r2SCAN+rVV10 gives Tl(0001) on WSi2(101) (molybdenum disilicide structure) a work of interfacial separation per unit area of 1.41 J/m2, an adhesion work (no more than twice the surface energy of the metal) of 0.94 J/m2, a Young–Dupré contact angle of 0 ° and a vertical distance across the interface of 2.32 Å.